[MS1] (010) Fe3Si4 surface (space group C2/m), 7.2 Å thick film: E_vac − EF = 4.53 eV
[r2SCAN] (110) SnAu surface (space group Pm-3m), 14.8 Å thick film: E_vac − EF = 4.38 eV